First-principles data

* LaBi2O4Br (P4/mmm): HSE06 lattice parameter along the a axis 3.962 Å, cell parameter along the c axis 9.427 Å, density 7.865 g/cm3, mean NN distance 2.435 Å
* YCuMnGe2 (I-4m2), -1.5% uniaxial strain along [110]: PBEsol+SOC DOS near E_F (about ±0.2 eV) 0.517 states/eV per atom, largest single-site spin moment (m_max) 3.064 Bohr magnetons, maximum on-site orbital magnetic moment (absolute value) 0.013 Bohr magnetons
* LuAu₅ (F4̄3m, cubic): MS1 mean atomic volume 18.4 Å3/atom
* FeCo₂Pb (Fm3̄m, cubic): r2SCAN+rVV10 mean atomic volume 13.9 Å3/atom
* CaGa3Al (I4mm): SevenNet-0 (machine-learned potential) stiffness matrix element C44 7.34 GPa, ν (Hill average) 0.417, longitudinal sound speed in the polycrystalline material 3.733 km/s, isotropic aggregate V_S 1.405 km/s, Debye temperature Θ_D from the average sound velocity 172.1 K
* NbIrNiZn (I4̄m2, tetragonal): r2SCAN density 12.21 g/cm3, mean NN distance 2.674 Å, lattice parameter along the a axis 3.900 Å, cell parameter along the c axis 7.317 Å, average Nb-site bond length (12 nearest neighbors) 2.702 Å
* ScAgGa (P-6m2): LDA B_0 106 GPa
* Sn₂PbSi (R3m, rhombohedral), constrained to the Sn₂GeSi lattice: LDA DOS near E_F (about ±0.2 eV) 0.136 states/eV per atom